Calculated properties

Crystal; Space group; Case; Method; Remark; Result; experimental value
Fe2K2Cs4O5; P42/mnm, #136; -; DFT (r2SCAN); -; calculated band gap on the k-point mesh, which may exceed the true gap (0 if below 0.1 eV) 1.66 eV; -
Ir3CoZr4Sb4; P-43m, #215; -; LAK; -; V/N 21.2 Å3/atom; -
NiPdSi2; P21/m, #11; -; PET-OMat-S (machine-learned potential); -; V/N 13.6 Å3/atom; -
ordered W0.5Mo0.5S0.75Te1.25; Pm, #6; +1.5% [100] uniaxial strain; PET-MAD-S 1.6+D3(BJ) (machine-learned potential); -; "E(ε) − E(0) 2.113 meV atom⁻¹; uniaxial normal stress (compression negative) 1.964 GPa"; -
SbNbO4; Cmmm, #65; -; DFT (PBEsol); -; "mass per unit volume 5.825 g/cm^3; average nearest-neighbor distance 2.026 Å; cell length a 7.013 Å; unit-cell edge length b 7.125 Å; c-axis length 3.180 Å; ⟨d⟩ from the Sb site to its 6 NNs 2.243 Å"; SbNbO4 (stibiocolumbite, Pna21): density 5.68 g/cm³
GeSnPCl; R3m; -; revTPSS; doubtful: it includes the strain energy of another functional's geometry; ΔEf -0.25 eV atom⁻¹; -
Ni3Cu; I4/mmm; -1.5% uniaxial strain along [110]; DFT (PBE); -; V/N 11.1 Å3/atom; -
YSiGeTaO8; I-4m2; -; DFT (r2SCAN); -; electron effective mass 1.90 m₀; -
Al2InP3; Pmm2, #25; under biaxial strain of -1.2% in the (010) plane; GFN1-xTB (tight binding); -; "E(ε) − E(0) 2.601 meV atom⁻¹; ⟨σ∥⟩ (tension positive) -1.524 GPa"; -
TiSiC2; P63mc, #186; under biaxial strain of -1% in the (0001) plane; PET-MAD-S 1.6 (machine-learned potential); without LO-TO splitting; highest optical phonon frequency at Γ 846 cm^-1; -
ordered Mg0.75Zn0.25O; R-3m, #166; external pressure of 9 GPa; DFT (PBEsol); -; relative volume change -4.733 %; -
wurtzite AlP; -; -; DFT (PBEsol); -; orientationally averaged effective hole mass (harmonic average) 0.434 m₀; -
ordered Sn0.25Ge0.75; P3m1, #156; under biaxial strain of -0.8% in the (0001) plane; DFT (PBEsol); -; "electronic density of states near the Fermi level (within about 0.2 eV) 0.090 states/eV per atom; E(ε) − E(0) 1.579 meV atom⁻¹; ⟨σ∥⟩ (tension positive) -1.146 GPa"; -
HfGeSiN4; Cm; -; DFT (r2SCAN); -; calculated Eg 1.96 eV; -
ordered In0.75Ga0.25Se0.5S0.5; P3m1, #156; under biaxial strain of +4.5% in the (0001) plane; DFT-LDA; doubtful: it includes the strain energy of another functional's geometry; E(ε) − E(0) 43.59 meV atom⁻¹; -
AgTlTe; Pnma; +0.8% biaxial strain in the (001) plane; DFT (PBE); -; "E(ε) − E(0) 0.328 meV atom⁻¹; ⟨σ∥⟩ (tension positive) 0.231 GPa"; -
TaW2Ti; Pmmm; -; EAM (force field); -; softest optical mode frequency at q = 0 (negative if unstable) 96.68 cm^-1; -
TlScS2; P63/mmc, #194; under biaxial strain of -1.2% in the (10-10) plane; PET-OMat-S (machine-learned potential); -; V/N 23.2 Å3/atom; -
CoMg3Si2O8; Imma, #74; -; PBE+U; -; maximum local spin moment 2.720 μ_B; -
HfTi3O8; C2/m; +1.2% biaxial strain in the (001) plane; PET-OMat-S (machine-learned potential); -; V/N 11.3 Å3/atom; -
ordered YSc0.5In0.5N2; Pmmm, #47; sheared by +2.25% between the [100] and [010] axes; DFT (PBE); -; softest optical mode frequency at q = 0 (negative if unstable) 43.53 cm^-1; -
Ga3PAsSb; Cm; -; PBE+D3(BJ); doubtful: it includes the strain energy of another functional's geometry; ΔEf -0.24 eV atom⁻¹; -
ZnAgPt2; Pmmm, #47; -; optB88-vdW; -; "transverse wave speed cT in a polycrystalline solid 1.577 km/s; θD from the mean sound velocity 211.7 K"; -
ordered Cd0.6Hg0.2Mg0.1Zn0.1Te; Pm, #6; under biaxial strain of +1% in the (001) plane; DFT (PBE); -; "cell length a 8.132 Å; unit-cell edge length b 4.700 Å; c-axis length 18.99 Å; mass per unit volume 5.643 g/cm^3; average nearest-neighbor distance 2.831 Å; minimum distance from Te to its nearest neighbors 2.688 Å"; -
Ni8CN; P4/mmm; -; MACE-MPA-0 (machine-learned potential); -; elastic stiffness c44 61.66 GPa; -
Ca; Im-3m; -; DFT (PBE); doubtful; ħω_p (directional average) 3.122 eV; -
GaSe; -; 2D sheet; RPBE+D3+SOC; -; valence band maximum below the vacuum level 5.72 eV; -
Pd3Pt3La2; P-4m2, #115; -; DFT (PBEsol); -; V/N 18.3 Å3/atom; -
NbMoAs4; Cm; +2.4% uniaxial strain along [010]; DFT (r2SCAN); -; V/N 17.8 Å3/atom; -
ordered Ga0.5Al0.5P0.5Sb0.5; Pmm2, #25; sheared by +6.75% between the [010] and [001] axes; DFT (PBEsol); -; "average nearest-neighbor distance 2.442 Å; minimum distance from Sb to its nearest neighbors 2.567 Å; distance from Sb to its farthest first-shell neighbor 2.635 Å"; -
Pb2ZrNbO6; P4/mmm; +3% uniaxial strain along [001]; TPSS; -; "electronic density of states near the Fermi level (within about 0.2 eV) 0.350 states/eV per atom; E(ε) − E(0) 9.549 meV atom⁻¹; uniaxial normal stress (compression negative) 7.149 GPa"; -
In2GaP2As; P3m1; -; DFT (PBEsol); -; compression modulus 66 GPa; -